{"compound": "monoclinic benzene (C6H6)", "method": "HSE06+D3", "calculated energy band gap [eV]": 5.39}
{"compound": "NiSi2", "space_group": "Fm-3m", "method": "PBEsol", "second-order elastic constant C44 [GPa]": 75.66, "Voigt-Reuss-Hill Poisson ratio ν_VRH": 0.351, "speed of sound (longitudinal, polycrystalline) [km s⁻¹]": 6.837, "speed of sound (shear waves, polycrystal) [km s⁻¹]": 3.273, "Debye temperature derived from elastic moduli [K]": 465.4}
{"compound": "tetragonal Pd6SbTe2", "space_group": "I4mm", "method": "PBEsol+DMFT", "long-time d-shell moment in the paramagnet (maximum over sites) [Bohr magnetons]": 0.029, "instantaneous d-shell moment (maximum over sites) [Bohr magnetons]": 0.720, "quasiparticle mass renormalization": 1.040}
{"compound": "Ni2GeSi", "space_group": "P4/nmm", "system": "+1.5% biaxial strain in the (001) plane", "method": "r²SCAN", "remark": "doubtful", "DOS near EF (about ±0.2 eV) [states/eV per atom]": 0.298, "strain energy Es [meV per atom]": 4.299}